Calculations on GaIrMn<sub>2</sub> (I-4m2) with DFT (r2SCAN) yield a magnetic polarization (J = μ_0M) from r2SCAN of 0.01 T.
Calculations on La<sub>5</sub>Mn<sub>3</sub>N<sub>8</sub> (P4/mmm) with DFT (r2SCAN) yield a magnetic polarization (J = μ_0M) from r2SCAN of 0.00 T.
Calculations on CoMnSn<sub>2</sub>Th (P4/nmm) with DFT (r2SCAN) yield a magnetic polarization (J = μ_0M) from r2SCAN of 0.00 T.
With DFT (r2SCAN), we obtain for CrO<sub>4</sub>Os (P2/c) a magnetic polarization (J = μ_0M) from r2SCAN of 0.00 T.
Calculations on B<sub>4</sub>Fe<sub>2</sub>Ta (Immm) with DFT (r2SCAN) yield a magnetic polarization (J = μ_0M) from r2SCAN of 0.00 T.
With DFT (r2SCAN), we obtain for FePt (Imma) a magnetic polarization (J = μ_0M) from r2SCAN of 1.48 T, a self-consistent r2SCAN anisotropy field of 16.1 T, a theoretical limit of the maximum energy product (self-consistent r2SCAN) of 436 kJ/m³ and a hardness parameter κ from self-consistent r2SCAN calculations of 2.33.
Calculations on ThMnAl (Imma) with DFT (r2SCAN) yield a magnetic polarization (J = μ_0M) from r2SCAN of 0.00 T.
With DFT (r2SCAN), we obtain for cementite-type triiron boride a magnetic polarization (J = μ_0M) from r2SCAN of 2.10 T.
Calculations on tricobalt carbide (Pnma) with DFT (r2SCAN) yield a magnetic polarization (J = μ_0M) from r2SCAN of 1.27 T, a self-consistent r2SCAN anisotropy field of 1.2 T, a theoretical limit of the maximum energy product (self-consistent r2SCAN) of 320 kJ/m³ and a hardness parameter κ from self-consistent r2SCAN calculations of 0.69.
With DFT (r2SCAN), we obtain for BiCrO3 (C2/c) a magnetic polarization (J = μ_0M) from r2SCAN of 0.00 T.
With DFT (r2SCAN), we obtain for FeMnO<sub>3</sub> (Cc) a magnetic polarization (J = μ_0M) from r2SCAN of 0.00 T.
With DFT (r2SCAN), we obtain for La<sub>3</sub>Mn<sub>2</sub>N<sub>5</sub> (Immm) a magnetic polarization (J = μ_0M) from r2SCAN of 0.00 T.